Computed values

Formula & Space group & Case & Method & Remark & Substitution energy E_sub [eV] \\
\hline
Hf2IrAl3 & P63/mmc & Pd substituting for Ir, 1 in 6 & HSE06 & doubtful: it includes the strain energy of another functional's geometry & 0.63 \\